First-principles data

| Formula | Symmetry | Functional | Result |
|---|---|---|---|
| CsZnGaF6 | Imma | DFT-r2SCAN | hole effective mass along [100] 1.1 m_0; hole effective mass along [001] 4.7 m_0; hole effective mass along the b axis 6.0 m_0 |
| hafnium diphosphate | P-1 | DFT-r2SCAN | hole effective mass at 9° from the a axis 5.1 m_0; mh at 3° to [001] 10 m_0; hole mass 8° off the (010) normal 14 m_0 |
| LiPb2IO6 | C2/m | DFT-r2SCAN | hole effective mass along the b axis 1.4 m_0; mh at 12° to the (100) plane normal 1.5 m_0; mh at 12° to [001] 2.8 m_0 |
| tetragonal lanthanum orthoniobate | - | DFT-r2SCAN | valence-band hole effective mass within the ab plane 2.6 m_0; hole effective mass along [001] 7.4 m_0 |
| C11H9Br3Cu2N2O2 | P-1 | r2SCAN+rVV10 | hole mass 3° off [10−1] 14 m_0 |
| scheelite gadolinium orthotantalate | - | DFT-r2SCAN | valence-band hole effective mass within the ab plane 2.4 m_0; hole effective mass along [001] 6.5 m_0 |
| Cs3Ge2Br4Cl3 | Imm2 | r2SCAN+rVV10 | hole effective mass along [001] 0.12 m_0; hole effective mass along [100] 0.15 m_0 |
| In3AsSe3 | Pmn21 | r2SCAN+rVV10 | hole effective mass along [100] 0.39 m_0; hole effective mass along [001] 2.1 m_0 |
| LiLa2CuO2Te2 | P-4m2 | DFT-r2SCAN | valence-band hole effective mass within the ab plane 0.47 m_0; hole effective mass along [001] 2.8 m_0 |
| Mg6NiCoO8 | P4/mmm | r2SCAN+U | valence-band hole effective mass within the ab plane 2.7 m_0 |
| MgFeSiO4 | Pnma | r2SCAN+U | hole effective mass along [100] 35 m_0; hole effective mass along [001] 43 m_0; hole effective mass along the b axis 45 m_0 |
| C8H5CuN7O2 | P-1 | r2SCAN+rVV10 | hole effective mass at 2° from the a axis 10 m_0 |
| K3USn2Te6 | C2/m | r2SCAN+rVV10 | hole effective mass along [100] 0.65 m_0; hole effective mass along the b axis 0.70 m_0 |
| SrZnOSe | Pnma | DFT-r2SCAN | hole effective mass along the b axis 0.29 m_0; hole effective mass along [001] 1.4 m_0; hole effective mass along [100] 3.1 m_0 |
| As2Se2Cl | P-1 | r2SCAN+rVV10 | hole mass 3° off [1−11] 0.52 m_0; hole mass 27° off [10−1] 1.5 m_0; hole mass 16° off [011] 5.2 m_0 |
| RbLaCdSe3 | Cmcm | r2SCAN+rVV10 | hole effective mass along [100] 1.4 m_0; hole effective mass along the b axis 1.5 m_0; hole effective mass along [001] 7.2 m_0 |